crystal	space group	system	method	remark	lowest stable q [e]
zinc-blende SiGe	F-43m	B on Ge's site next to interstitial F, an ordered alloy	HSE06	B_Ge–F_i can rearrange into a lower defect; shallow levels aren't counted	-2
monoclinic HfO2	P21/c	La on Hf's site next to Si on Hf's site	HSE06	some electrons of La_Hf–Si_Hf(-3) may be the host's own; shallow levels aren't counted	-3
β-Ga2O3	C2/m	Be on Ga's site next to Li on Ga's site	HSE06	shallow levels aren't counted	-3
monoclinic zirconia	-	Sr–Al complex (SrZr–AlZr)	HSE06	shallow levels aren't counted	-3